Simulation summary

1. In2GaAl2Sb5 [Imm2], +4.5% shear strain between [010] and [100]: GGA-PBE mean distance to the nearest neighbour 2.725 Å, shortest distance from In to its first shell of neighbours 2.833 Å, longest distance from In to its first shell of neighbours 2.864 Å
2. tetragonal LaSiGeTaO8 [I-4m2, tetragonal], under biaxial strain of +1.5% in the (100) plane, other dimensions fixed: GGA-PBEsol mean distance to the nearest neighbour 1.814 Å, shortest distance from O to its first shell of neighbours 1.681 Å, longest distance from O to its first shell of neighbours 1.783 Å
3. orthorhombic MoW6 [Fmmm, orthorhombic], uniaxial [010] strain of +1.5%, laterally clamped: GGA-PBEsol mean distance to the nearest neighbour 2.728 Å, shortest distance from W to its first shell of neighbours 2.721 Å, longest distance from W to its first shell of neighbours 2.753 Å
4. AgCuO [Cmme], +3.6% uniaxial strain along [001], other dimensions held: GGA-PBE mean distance to the nearest neighbour 1.953 Å, shortest distance from Cu to its first shell of neighbours 1.839 Å, longest distance from Cu to its first shell of neighbours 1.839 Å
5. ScTe [P63/mmc], +3% uniaxial strain along [0001], other dimensions held: r²SCAN mean distance to the nearest neighbour 2.956 Å, shortest distance from Te to its first shell of neighbours 2.937 Å, longest distance from Te to its first shell of neighbours 3.012 Å
6. cubic ScNi [Pm-3m, cubic], under biaxial strain of +3% in the (001) plane, other dimensions fixed: r²SCAN mean distance to the nearest neighbour 2.783 Å, shortest distance from Sc to its first shell of neighbours 2.783 Å, longest distance from Sc to its first shell of neighbours 2.783 Å
7. WMoC [Pnc2], +3% uniaxial strain along [100], other dimensions held: r²SCAN mean distance to the nearest neighbour 2.118 Å, shortest distance from W to its first shell of neighbours 2.117 Å, longest distance from W to its first shell of neighbours 2.143 Å
8. orthorhombic ordered Ge0.375Si0.625 [Amm2, orthorhombic], uniaxial [010] strain of -2.4%, laterally clamped: LDA mean distance to the nearest neighbour 2.339 Å, shortest distance from Si to its first shell of neighbours 2.323 Å, longest distance from Si to its first shell of neighbours 2.370 Å
9. monoclinic SnGa2Cd3O8 [Cm, monoclinic], under biaxial strain of +2% in the (100) plane, other dimensions fixed: GGA-PBE mean distance to the nearest neighbour 2.070 Å, shortest distance from Cd to its first shell of neighbours 2.188 Å, longest distance from Cd to its first shell of neighbours 2.744 Å
10. cubic BiGa [F-43m, cubic], with the lattice vectors of GaSb: r²SCAN mean distance to the nearest neighbour 2.656 Å, mean distance from the Bi site to its 4 nearest neighbours 2.656 Å
11. tetragonal Sr5Ge3H [I4/mcm, tetragonal], with the lattice vectors of Ca5Ge3H: GGA-PBE mean distance to the nearest neighbour 2.578 Å, mean distance from the Sr site to its first shell of neighbours 2.754 Å
12. hexagonal CuMgO2 [P-6m2, hexagonal], under biaxial strain of +2% in the (0001) plane, other dimensions fixed: r²SCAN (remark: doubtful: the k-mesh, or the interpolation on it, may be too coarse) mean distance to the nearest neighbour 2.034 Å, shortest distance from Cu to its first shell of neighbours 2.034 Å, longest distance from Cu to its first shell of neighbours 2.064 Å
13. trigonal AlGa2P3 [P3m1, trigonal], uniaxial [1-100] strain of +2.4%, laterally clamped: GGA-PBEsol mean distance to the nearest neighbour 2.373 Å, shortest distance from Ga to its first shell of neighbours 2.366 Å, longest distance from Ga to its first shell of neighbours 2.397 Å
14. CrWSn2S8, two-dimensional (2D) nanosheet, biaxial strain ε∥ = +3%: GGA-PBEsol mean distance to the nearest neighbour 2.292 Å, height between the outermost atoms 8.810 Å, shortest distance from Sn to its first shell of neighbours 2.498 Å, longest distance from Sn to its first shell of neighbours 2.521 Å
15. orthorhombic Ru2PbCaO6 [Imm2, orthorhombic], with the lattice vectors of SrPbRu2O6: GGA-PBE mean distance to the nearest neighbour 2.110 Å, mean distance from the Ca site to its 5 nearest neighbours 2.437 Å
16. PdNiGe2 [Pmn21], +5.4% shear strain between [100] and [001]: GGA-PBEsol mean distance to the nearest neighbour 2.394 Å, shortest distance from Pd to its first shell of neighbours 2.399 Å, longest distance from Pd to its first shell of neighbours 2.951 Å